DFT results

When NbN (space group Fm-3m) is calculated with GGA-PBE, the ΔEf is -0.99 eV atom⁻¹. As measured, NbN (phase not stated) has a formation enthalpy of -236.4 kJ/mol (298.15 K).
When RuCo3Si4 (space group R3, #146) is calculated with SevenNet-l3i5 (machine-learned potential), the ΔEf is -0.59 eV atom⁻¹.
When Al2B3N5 (space group C2, #5) is calculated with GGA-PBE (remark: doubtful: it includes the strain energy of another functional's geometry), the ΔEf is -1.04 eV atom⁻¹.
When CdVHf (space group I4mm, #107) is calculated with AM05 (remark: doubtful: it includes the strain energy of another functional's geometry), the ΔEf is 0.17 eV atom⁻¹.
When Ni2Fe (space group I4/mmm, #139) is calculated with GGA-PBE (remark: doubtful: it includes the strain energy of another functional's geometry), the ΔEf is -0.03 eV atom⁻¹.
When MoSSe (space group P-6m2) is calculated with PBE+D3(BJ), the ΔEf is -0.83 eV atom⁻¹.
When VHI (space group P63/mmc, #194) is calculated with LDA, the ΔEf is 0.12 eV atom⁻¹.
When monoclinic copper germanium sulfide is calculated with GGA-PBEsol (remark: doubtful: it includes the strain energy of another functional's geometry), the ΔEf is -0.35 eV atom⁻¹. When it is measured, the formation enthalpy is -226 kJ/mol (298 K, EMF).
We ran MACE-MPA-0 (machine-learned potential) on MoSeTe (space group P-6m2, #187) (P-6m2 order with 7% unlike pairs) (remark: doubtful: it includes the strain energy of another functional's geometry) and found that its ΔEf is -0.45 eV atom⁻¹.
We ran MACE-MPA-0 (machine-learned potential) on Co3PdSi4 (space group R3, #146) and found that its ΔEf is -0.51 eV atom⁻¹.
When an atomically thin sheet of W2SeTe3 is calculated with GGA-PBEsol, the ΔEf is -0.18 eV atom⁻¹.
When Ni3Pd (space group Pmm2) is calculated with r²SCAN (remark: doubtful: it includes the strain energy of another functional's geometry), the ΔEf is 0.12 eV atom⁻¹.
When LaMnFeIr2As12 (space group P-1) is calculated with GGA-PBE, the ΔEf is -0.48 eV atom⁻¹.
We ran TPSS on HfTi2C2N (space group P-3m1) (remark: doubtful: it includes the strain energy of another functional's geometry) and found that its ΔEf is -1.29 eV atom⁻¹.
We ran GGA-PBE on GeSi2O6 (space group C222) (remark: doubtful: it includes the strain energy of another functional's geometry) and found that its ΔEf is -2.35 eV atom⁻¹.
We ran MS2 on W3Ti2CN4 (space group P3m1, #156) (remark: doubtful: it includes the strain energy of another functional's geometry) and found that its ΔEf is -0.78 eV atom⁻¹.
We ran r²SCAN on Hf4CN3 (space group C2/m, #12) (started as C2/m (form 1)) and found that its ΔEf is -1.84 eV atom⁻¹.
When Ga5AlN6 (space group P3m1) is calculated with rSCAN (remark: doubtful: it includes the strain energy of another functional's geometry), the ΔEf is -0.78 eV atom⁻¹.
We ran MACE-MPA-0+D3(BJ) (machine-learned potential) on SnSiO4 (space group Cc) and found that its ΔEf is -2.22 eV atom⁻¹.
When AlLaBaO4 (space group I4mm, #107) is calculated with r2SCAN+rVV10, the ΔEf is -3.47 eV atom⁻¹.
We ran r²SCAN on TaSi (space group Cmmm) and found that its ΔEf is -0.22 eV atom⁻¹.
When Au4Pt (space group Im-3m, #229) is calculated with LDA, the ΔEf is 0.72 eV atom⁻¹.
When TaSi7C8 (space group R3m, #160) is calculated with MACE-MPA-0 (machine-learned potential), the ΔEf is -0.19 eV atom⁻¹.
We ran PBE+D3(BJ) on AlGa2N3 (space group R3, #146) and found that its ΔEf is -1.01 eV atom⁻¹.